Computed values

crystal, space group, case, method, result
MgVO2, I41/amd, "substitutional Na on the Mg site (Na_Mg), 1-in-8 replacement", PBEsol+U, net spin moment of the cell 1 μB; largest spin moment on one atom 2.651 μB
ZnTiF6, P-31c, "Al substituting for Ti, 1 in 6", PBEsol, net spin moment of the cell 1 μB; largest spin moment on one atom 0.083 μB
LuScB2O6, R-3, "neutral Sc monovacancy (V_Sc), 40 atoms/cell", mBEEF, net spin moment of the cell 3 μB; largest spin moment on one atom 0.328 μB
CaGa4O7, C2/c, "substitutional C on the O site (C_O) (site 1 of 4), 1-in-14 replacement", PBEsol+SOC, "net spin moment of the cell 2 μB; largest spin moment on one atom 0.772 μB; largest orbital moment on one atom, in size 0.002 μB"